Computed values

According to r2SCAN+U, double perovskite Ba₂NiMoO₆ has a spin polarisation of a current along its best direction of 0.0 %, a largest altermagnetic splitting of 0.00 eV and a mean altermagnetic splitting of 0.000 eV.

According to r2SCAN+U, CdMnO3 in Pnma has a spin polarisation of a current along its best direction of 0.0 %, a largest altermagnetic splitting of 0.00 eV, a mean altermagnetic splitting of 0.000 eV and a lead of the best altermagnetic order over the best other of -4.2 meV per magnetic atom.

At the r2SCAN+U level, Rb4ScCr2F12 in Imma shows a spin polarisation of a current along its best direction of 0.0 %, a largest altermagnetic splitting of 0.00 eV and a mean altermagnetic splitting of 0.000 eV.

According to r2SCAN meta-GGA, LiScCl₃ in P1̄ has a spin polarisation of a current along its best direction of 0.0 %, a largest altermagnetic splitting of 0.00 eV, a mean altermagnetic splitting of 0.000 eV and a lead of the best altermagnetic order over the best other of -36.6 meV per magnetic atom.

According to r2SCAN meta-GGA, sodium tetrahydroxocuprate(II) (Na₂Cu(OH)₄) in P2₁/c has a spin polarisation of a current along its best direction of 0.0 %, a largest altermagnetic splitting of 0.00 eV, a mean altermagnetic splitting of 0.000 eV and a lead of the best altermagnetic order over the best other of -0.2 meV per magnetic atom.

According to r2SCAN+U, Fe3SbAs2O12 in P2/c has a spin polarisation of a current along its best direction of 0.0 %, a largest altermagnetic splitting of 0.00 eV, a mean altermagnetic splitting of 0.000 eV and a lead of the best altermagnetic order over the best other of -11.7 meV per magnetic atom.

At the r2SCAN meta-GGA level, BaFe₂OSe₂ in Pmmn shows a spin polarisation of a current along its best direction of 0.0 %, a largest altermagnetic splitting of 0.00 eV, a mean altermagnetic splitting of 0.000 eV and a lead of the best altermagnetic order over the best other of -139.9 meV per magnetic atom.

At the r2SCAN+U level, Fe₂SbF₃ in C2 shows a spin polarisation of a current along its best direction of 0.0 %, a largest altermagnetic splitting of 0.00 eV, a mean altermagnetic splitting of 0.000 eV and a lead of the best altermagnetic order over the best other of -37.0 meV per magnetic atom.

According to r2SCAN meta-GGA, LiLu₂RuO₆ in P2₁/c has a spin polarisation of a current along its best direction of 0.0 %, a largest altermagnetic splitting of 0.00 eV, a mean altermagnetic splitting of 0.000 eV and a lead of the best altermagnetic order over the best other of -0.3 meV per magnetic atom.

According to r2SCAN+U, Ni₅SbO₈ in Immm has a spin polarisation of a current along its best direction of 0.0 %, a largest altermagnetic splitting of 0.00 eV, a mean altermagnetic splitting of 0.000 eV and a lead of the best altermagnetic order over the best other of -2.0 meV per magnetic atom.

At the r2SCAN+U level, molybdenum trifluoride (MoF₃) in Pm3̄m shows a spin polarisation of a current along its best direction of 0.0 %, a largest altermagnetic splitting of 0.00 eV and a mean altermagnetic splitting of 0.000 eV.

According to r2SCAN meta-GGA, SrPbCu2O4 in Imm2 has a spin polarisation of a current along its best direction of 1 %, a largest altermagnetic splitting of 0.06 eV, a mean altermagnetic splitting of 0.013 eV and a lead of the best altermagnetic order over the best other of 37.1 meV per magnetic atom.